Computed values

Calculations on the (110) surface of RbAuO (space group I4/mmm) (20.9 Å film) with DFT-LDA (remark: doubtful: it includes the strain energy of another functional's geometry) yield a surface energy of 0.35 J/m². With r2SCAN meta-GGA, we obtain for K4Na2MnCl8 (space group I4/mmm) (remark: doubtful) a hole mass (harmonic mean over directions) of 8.132 m_e. Calculations on a neutral Sn antisite on the Au site (next to 9 Au and 3 Sn) in rhombohedral Au5Sn (space group R32, no. 155) (24-atom cell) with DFT (PBE) (remark: doubtful) yield a density of states within about 0.4 eV of the Fermi level of 0.303 states/eV per atom. With r2SCAN meta-GGA, we obtain for a neutral Cd antisite on the S site in stannite-type Cu2CdSnS4 (32-atom cell, from the pure elements) a formation energy of 2.57 eV. Calculations on tetragonal Ag2InGaSe4(100) surface (space group I-4, no. 82) (9.0 Å film) with PBE+D3 yield an electron affinity of 4.85 eV. With PBE+D3(BJ), we obtain for a freestanding sheet of hexagonal Ga2TeSe (space group P6_3mc, no. 186) (3 layers) an electron effective mass of 0.14 electron masses. With PET-OMat-S (machine-learned potential), we obtain for a neutral Hg self-interstitial in tetragonal Hg5In2Te8 (space group I-4m2, no. 119) (30-atom cell, from the pure elements) a formation energy of 1.22 eV. Calculations on trigonal MgZnSe2 (space group P3m1, no. 156) with PET-OMat-S+D3(BJ) (machine-learned potential) yield a volume of 24.3 Å³ per atom. With PBE+D3(BJ), we obtain for a freestanding sheet of monoclinic HfZrSe2Te2 (space group P2/m, no. 10) (2 layers) a mean distance to the nearest neighbour of 2.741 Å, a height between the outermost atoms of 10.18 Å and a mean spacing of the layers of 6.435 Å. Calculations on monoclinic SnSi2Ge3(010) surface (space group Cm, no. 8) (6.1 Å film, hydrogen-capped) with HSE06 hybrid DFT yield an ionization energy of 5.09 eV. With DFT (PBE), we obtain for the (010) surface of Al3PAsSb (space group Imm2) (8.2 Å film) an ionization energy of 4.94 eV. Calculations on monoclinic Ga2AsN (space group Cm, no. 8) with HSE06@PBE yield a calculated smallest direct gap of 1.204 eV. With MACE-MPA-0 (machine-learned potential), we obtain for a neutral Ba vacancy (site 2 of 3) in Ba4Ta2O9 (space group P63/m) (30-atom cell, from the pure elements) a formation energy of 6.62 eV. With PET-OMAD-S (machine-learned potential), we obtain for In substituting for Sn in Cu3Sn (space group P63/mmc) (1 in 6) a substitution energy of -0.01 eV. With DFT (PBE), we obtain for monoclinic TaNbMo2Ir4Si4 (space group Pm, no. 6) (remark: doubtful) a formation energy of -0.68 eV per atom. Calculations on a neutral H interstitial in hexagonal RuIr (space group P-6m2, no. 187) (36-atom cell) with DFT-LDA yield a density of states within about 0.4 eV of the Fermi level of 0.937 states/eV per atom. With HSE06 hybrid DFT, we obtain for tetragonal NaKCl2 (space group P4/mmm, no. 123) a calculated band gap of 6.10 eV. With DFT (PBEsol), we obtain for orthorhombic Hg5STe4(100) surface (space group Imm2, no. 44) (4.5 Å film) an ionization energy of 5.11 eV. Calculations on a freestanding sheet of monoclinic Sb4Se3Te3 (space group Pm, no. 6) (1 layer) with PBE+D3(BJ) yield an electron affinity of 4.15 eV. With DFT (PBE), we obtain for LuScGa2O6 (space group P-3m1) (remark: doubtful: it includes the strain energy of another functional's geometry) a formation energy of -2.62 eV per atom. With DFT-LDA, we obtain for the (110) surface of B11 ZrAg (space group P4/nmm) (7.3 Å film) a density of states within about 0.2 eV of the Fermi level of 0.953 states/eV per atom. With r2SCAN+D3(BJ), we obtain for a (001) film of CuAl4 (about 12 Å thick ({311} on the underlying cubic axes)) a density of states within about 0.2 eV of the Fermi level of 0.373 states/eV per atom. Calculations on trigonal Al3AsSb2(11-20) surface (space group P3m1, no. 156) (8.5 Å film) with MACE-MPA-0+D3(BJ) (machine-learned potential) yield a surface energy of 0.72 J/m². Calculations on a neutral Ta antisite on the Si site (site 3 of 8) in monoclinic HfTiTa2Si8 (space group Pm, no. 6) (24-atom cell) with r2SCAN meta-GGA yield a density of states within about 0.4 eV of the Fermi level of 0.401 states/eV per atom. With MACE-MPA-0 (machine-learned potential), we obtain for monoclinic YSc4N5(100) surface (space group C2/m, no. 12) (4.7 Å film) a surface energy of 2.58 J/m². With rev-vdW-DF2, we obtain for monoclinic Co2Cu(001) surface (space group P2/m, no. 10) (18.2 Å film) (remark: doubtful: it includes the strain energy of another functional's geometry) a surface energy of 1.93 J/m². Calculations on the (0001) surface of 4H-Ge (space group P63/mmc) (19.7 Å film, hydrogen-capped) with DFT (PBEsol) (remark: doubtful: the gap is so narrow that the bands may be crossed or inverted) yield a calculated band gap of 0.06 eV. Calculations on rock-salt YN (space group Fm-3m) with DFT (PBEsol) yield a longitudinal speed of sound in a polycrystal of 7.596 km/s, a transverse speed of sound in a polycrystal of 4.668 km/s and an elastic Debye temperature of 630.8 K. Calculations on rhombohedral NiSnBr6 (space group R3, no. 146) with DFT (PBEsol) yield a largest spin moment on one atom of 1.333 μB. Calculations on monoclinic Cs4HfZrI8Br4 (space group C2/m, no. 12) with DFT (PBEsol) yield an energy of mixing from Cs4HfZrI12 and Cs4HfZrBr12 in the R-3m structure of 4.323 meV/atom. With DFT (PBEsol), we obtain for a neutral vacancy on the Pd sublattice (site 1 of 2) in orthorhombic Pd2Zn (space group Pnma, no. 62) (24-atom cell, Pd-rich) (remark: doubtful: it includes the strain energy of another functional's geometry) a formation energy of 1.89 eV. Calculations on a Si-on-Al substitution in monoclinic AgAlSSe (space group Cc, no. 9) (12.5% Si) with DFT (PBE) yield a lattice constant a of 8.309 Å, a lattice constant b of 8.363 Å, a lattice constant c of 6.754 Å, a mean distance from the doped site to its 4 nearest neighbours of 2.372 Å and a change in volume per atom of 0.578 %.